Simulation summary

According to r²SCAN+rVV10, the reaction O-H* + Hf(NMe2)4 → O-Hf(NMe2)3* + HNMe2 (Hf(NMe2)4 = tetrakis(dimethylamido)hafnium) at a full inhibitor layer of bis(dimethylamino)dimethylsilane (bound by SiMe2(NMe2)2 + H* → SiC4H12N* + C2H7N; 2.1 per nm²) on a-SiO2 (4.1 OH/nm²) (1.45 nm² of surface per supercell) (remark: one patch of a glass that a learned potential made; the slab has a lower form) has a reacting H-N distance at the transition state of 1.27 Å, a reacting Hf-O distance at the transition state of 3.63 Å, a reacting O-H distance at the transition state of 1.21 Å and a reacting Hf-N distance at the transition state of 2.16 Å.